Within DD-r2SCANH, cuprous chromite (CuCrO2) (Cmcm, No. 63) is found to have a theoretical energy band gap of 2.93 eV. Experiment gives CuCrO2 (R-3m) a band gap of 3.2 eV.

SrAu5 (F-43m, No. 216) was studied in PBEsol (remark: doubtful), where its density of states N(E) averaged over approximately EF ± 0.2 eV equals 0.348 states/eV per atom.

Within HSE06, CsMgTlF4 (I4mm) is found to have a theoretical energy band gap of 5.53 eV.

Within r²SCAN, SrSbH (R3m) is found to have a volumetric mass density of 4.363 g/cm3, an average nearest-neighbor distance of 2.136 angstrom, a lattice parameter a of 5.050 angstrom, a c of 10.88 angstrom and a mean first-shell distance at the Sb site of 1.746 angstrom.